* rutile SnO₂ (No. 136), substitutional Mn on the Sn site, charge 0, spin 3/2, about D2h symmetry, nucleus: Sn with 6 O at 2.05 to 2.09 Å, 3.67 Å from the atom with the most spin, mean of 4 alike: PBEsol on HSE06 geometries Voronoi atomic spin population ρ 0.002 electrons
* zinc-blende Si₀.₅Ge₀.₅, complex of substitutional B on the Ge site and interstitial F, an ordered alloy, charge -1, spin 1/2, about Cs symmetry, nucleus: Si with 4 Ge at 2.39 to 2.40 Å, 5.51 Å from the atom with the most spin: hybrid DFT (HSE06) (remark: this charge is never the stable one; probably depends on the cell's size) Voronoi atomic spin population ρ 0.032 electrons, s-projected spin magnetization within the atom's PAW sphere 0.005 electrons, PAW-sphere p spin population of the atom 0.011 electrons